Computed values

amorphous indium zinc oxide with an atomic In:Zn ratio of 1:2, O atom (bonded to 1 In and 3 Zn; 3.09 Å from the defect) at interstitial H (charge +1; as a hydroxyl; nearest metals Zn at 2.4 Å, Zn at 2.4 Å, Zn at 2.5 Å, Zn at 2.6 Å and In at 2.8 Å) | LAK on r2SCAN geometries (remark: such values missed their lab check; a learned potential made the glass) | ¹⁷O quadrupolar coupling constant C_Q 3.16 MHz